[TM] NbRuPtPd in Pmmm: formation energy = -0.42 eV atom⁻¹